DFT results

one-shot HSE06 on r²SCAN+rVV10 orbitals and geometries predicts that a polar o-phase (Pca21) Hf₀.₅Zr₀.₅O₂ (011) film with 8 layers of metal ions and vacuum on both sides (spontaneous polarization along c, Hf/Zr/Hf/Zr plane sequence, top and bottom surfaces each with 3 H₂O added per 37 Å²) (remark: not checked against measurements; the bare film is only metastable; sensitive to the arrangement of H) has a shift in bulk-based ionization potential from the bare-slab value (averaged over both surfaces) of 0.42 eV.